Within r²SCAN+SOC, Ga2Mo2Ti(100) surface in P4/mbm (film thickness 16.7 Å) (remark: doubtful: it includes the strain energy of another functional's geometry) is found to have a surface formation energy of 2.8 J m-2.
BaLi2SiTe4(100) surface in I-42m (film thickness 11.2 Å) was studied in LDA (remark: doubtful: it includes the strain energy of another functional's geometry), where its surface formation energy equals 0.4 J m-2.
A neutral Tl-on-Br antisite in TlCdAsBr6 in P312 (27-atom cell) was studied in HSE06 (remark: doubtful), where its calculated largest spacing between adjacent energy levels near the Fermi level equals 1.770 eV.
Pd3Si4 in C2/m was studied in PBEsol, where its heat of formation equals -0.4 eV/atom.
The point defect P_O (4-fold site) in calcium orthostannate in Pbam (1 of 16 replaced) was studied in HSE06, where its calculated largest spacing between adjacent energy levels near the Fermi level equals 1.371 eV, its calculated highest occupied to lowest unoccupied eigenvalue gap equals 1.371 eV, its total spin magnetic moment of the cell equals 1 Bohr magnetons and its maximum site-projected spin moment equals 0.527 Bohr magnetons. In experiments on undoped Ca2SnO4 (Pbam), the band gap is 5.05 eV.
Rh3Ta2(010) surface in Fdd2 (film thickness 9.8 Å) was studied in HSE12s, where its DOS within ~0.2 eV of EF equals 0.701 states/eV per atom.
A neutral Cu vacancy (7-fold site) in YCu3Ga2 in P63/mmc (36-atom cell) was studied in HSE06, where its DOS within ~0.4 eV of EF equals 0.366 states/eV per atom.
Within r2SCAN, Al5W2 in P4/mbm is found to have a unit cell dimension a of 9.134 angstrom and a lattice parameter c of 2.722 angstrom.